MACE-MPA-0 (machine-learned potential) gives a neutral V_Zn center (next to 6 Al, 4 Ti and 2 Zn) in Al3Zn3Ti2 (Pmmm) (32-site supercell, all Δμ = 0 relative to the elemental phases) an E_form of 1.66 eV.

TM predicts that a neutral Co_Al center in Al4Co2Fe (I4/mmm) (28-site supercell, all Δμ = 0 relative to the elemental phases) (remark: doubtful: it includes the strain energy of another functional's geometry) has an E_form of 1.48 eV.

HSE06 predicts that a neutral V_Sn center in Sn2Cs2O3 (R-3m) (28-site supercell, all Δμ = 0 relative to the elemental phases) (remark: doubtful: it includes the strain energy of another functional's geometry) has an E_form of 4.38 eV.

r2SCAN predicts that a neutral Mg interstitial in MgPb2SnTe4 (P2/m) (32-atom cell, from the pure elements) (remark: doubtful) has an E_form of 1.18 eV.

AM05 predicts that a neutral V_Ta center in CoTaSi (Pnma) (24-site supercell, all Δμ = 0 relative to the elemental phases) (remark: doubtful: it includes the strain energy of another functional's geometry) has an E_form of 4.20 eV.

PBEsol predicts that a neutral Al_Cu center (site 1 of 2) in AlCu3S4 (I-42m) (40-site supercell, all Δμ = 0 relative to the elemental phases) has an E_form of -2.31 eV.

HSE06 gives a neutral v_Hf center (next to 3 Hf, 1 Mo and 12 V) in MoV8Hf3 (Cm) (36-site supercell, all Δμ = 0 relative to the elemental phases) (remark: doubtful: it includes the strain energy of another functional's geometry) an E_form of 3.40 eV.

r2SCAN predicts that a neutral Ge_Au center (4-fold site) in Au3MnLa2Ge4 (P-4m2) (30-site supercell, all Δμ = 0 relative to the elemental phases) has an E_form of 1.60 eV.

PBEsol gives a neutral Mo_W center (site 2 of 3) in Mo6W5Ta (Immm) (24-site supercell, all Δμ = 0 relative to the elemental phases) an E_form of 0.02 eV.

PBEsol predicts that a neutral Pb-on-Te antisite (site 2 of 3) in Pb7SeTe6 (I4/mmm) (28-atom cell, from the pure elements) (remark: doubtful) has an E_form of 1.62 eV.

r2SCAN predicts that a neutral Si_Sn center in SnPdBaSi2 (I4mm) (25-site supercell, all Δμ = 0 relative to the elemental phases) has an E_form of -0.05 eV.

LDA gives a neutral Si vacancy (site 5 of 5) in Sn2Si5CGe6 (P1) (28-atom cell, from the pure elements) (remark: doubtful: it includes the strain energy of another functional's geometry) an E_form of 1.01 eV.